Simulation summary

According to LAK on r2SCAN geometries, a Zn atom (bonded to 4 O at 1.93 to 2.11 Å) in amorphous In-Ga-Zn oxide (In:Ga:Zn = 4:2:3) (defect-free, quenched sample 6) (remark: such values missed their lab check; a learned potential made the glass) has a quadrupole coupling C_Q of ⁶⁷Zn of 24.7 MHz.
At the r²SCAN level, an O vacancy near the interface of monoclinic-phase HfO2(001) on an amorphous SiO2 layer (2-coordinated site (all Si) in amorphous SiO2, 4.6 Å away from interface 2) (remark: one site in one model; shallow levels aren't counted) shows a stable charge with the Fermi level at the VBM of monoclinic HfO2 of 2 e and a stable charge with the Fermi level at the CBM of monoclinic HfO2 of 0.00 e.
According to r2SCAN on r2SCAN+rVV10 geometries, a Si atom (in H3NSi3; bonded to H and N, and to 3 Ir of the surface) of reacted trisilylamine (split into H3NSi3 (on Ir) and 6 × H (on Ir)) on pristine iridium (111) substrate (adsorbed at a surface density of 0.98 × 10¹⁴ per cm²) (remark: other products may be lower) has a Bader charge of Si (ground state) of 2.30 e, a Bader charge of Si (with the core hole, counting its charge) of 1.15 e and an adsorbate's gain of Bader electrons with the core hole (which overstates the charge transfer) of 1.76.
At the r2SCAN on r2SCAN+rVV10 geometries level, V_O at the 180° (100) domain wall in orthorhombic Pca2_1 HfO2 (with the tetragonal pattern reversed and the polar layers in register, charge +2, defect at (0.25, 0.75, 0.25) of the non-polar parent's cell, 3-fold O site, one defect per 51 Å² of wall) (remark: not checked against measurements; the wall slides freely from some places; the wall is held partway through a step, so it depends on the defects' spacing; uncorrected for its images' field, which can attract the wall) shows a binding energy to the wall (positive if they attract) of 1.209 eV.
According to RPBE//rev-vdW-DF2, a (101) slab of copper dialuminide (CuAl2) in I4/mcm (outer planes as cut: Cu/Al/Al/Cu at depths of 0.0/0.3/1.5/1.9 Å, axes: 6.0 × 6.0 × 4.9 Å) (remark: not checked against measurements) has a surface energy (at mid-range chemical potentials) of 1.39 J/m2.
At the binary-encounter-Bethe (BEB) theory on Hartree-Fock orbitals with an ωB97M-V threshold level, gaseous CF3CN (name: trifluoroacetonitrile) (remark: not checked against measurements) shows a total electron-impact ionization cross section at 200 eV of 6.10 Å², a total electron-impact ionization cross section at 500 eV of 4.03 Å² and a total electron-impact ionization cross section at 1000 eV of 2.57 Å².
At the transition-state theory on r2SCAN+rVV10 (no better than guessing on published processes) level, the initial uptake of methoxo(methyl)bis(methylcyclopentadienyl)hafnium after the inhibitor (dimethylamino)trimethylsilane (100 Pa; a full layer wherever it stays) on bare Cu(111) surface relative to amorphous HfO2 with 6.7 OH nm⁻² (precursor partial pressure 10 Pa) (remark: this method missed its lab check on sticking probabilities; first steps on ideal surfaces, not a film's selectivity; one patch of a glass that a learned potential made; the limits are for a further step that takes 1 s or no time; this approach missed its lab check on selectivity; uptake on Cu(111) may be too high; uptake on HfO2 is rough) shows a lower limit of log10 of the uptake rate on Cu(111) over that on HfO2 (150 °C) of 21.9, a lower limit of log10 of the uptake rate on Cu(111) over that on HfO2 (250 °C) of 17.6, a upper limit of log10 of the uptake rate on Cu(111) over that on HfO2 (150 °C) of 27.1 and a upper limit of log10 of the uptake rate on Cu(111) over that on HfO2 (250 °C) of 22.6.
According to r²SCAN, H at the Σ7 (0001) twist grain boundary in hcp Ru (one solute atom per 1.33 nm²) (remark: this method missed its lab check) has a segregation energy from an interstitial site in bulk Ru (negative if bound) (most stable site) of -0.21 eV.